Simulation summary

r²SCAN+rVV10 run on monoclinic Cs₂SiTeS₂ (C2/m, #12) finished: mean electron mass = 1.80 electron masses
r²SCAN shifted to the HSE06 gap+SOC run on monoclinic PbLa₂Br₈ (C2/m, #12) finished: onset of direct absorption at 1 per μm = 3.47 eV, calculated onset above band gap = 0.08 eV, onset of direct absorption at 10 per μm = 3.88 eV, direct absorption at 589 nm = 0.00 per μm, efficiency of an ideal solar cell 0.5 μm thick by direct absorption = 1.3 %
r²SCAN+rVV10 run on Ba2SnSbS5 (Cmc21) finished: mean Bader charge (Ba) = 1.51 e, mean Bader charge (Sn) = 1.29 e, mean Bader charge (Sb) = 1.15 e, mean Bader charge (S) = -1.09 e
r²SCAN+rVV10 run on trigonal Pd₂GaTe₃ (P3̄m1, #164) finished: plasma frequency = 3.06 eV, rms Fermi velocity = 5.16 ×10⁵ m/s, resistivity times mean free path = 29.7 ×10⁻¹⁶ Ω m², lowest plasma frequency = 2.81 eV, highest plasma frequency = 3.18 eV, resistivity times mean free path along best axis = 28.6 ×10⁻¹⁶ Ω m²
r2SCAN run on triclinic Nb₃W₂Mo₂ (P1̄, #2) finished: elastic constant (C44) = 90.0 GPa, elastic constant (C55) = 110 GPa, elastic constant (C66) = 109 GPa, elastic constant (C14) = 1.2 GPa, elastic constant (C15) = 1.2 GPa, elastic constant (C16) = -3.7 GPa
r2SCAN run on Sc10Si3As3 (P-62m) finished: nearest neighbours (Sc–As) = 2.69 Å, nearest neighbours (Sc–Si) = 2.69 Å
r2SCAN run on monoclinic Ti₄Au₂In₅ (P2/m, #10) finished: states at Fermi level with spin-orbit coupling = 0.44 per eV per atom
r²SCAN+rVV10 run on triclinic Dy(IO₃)₃·2H₂O (P1̄, #2) finished: bulk modulus = 33 GPa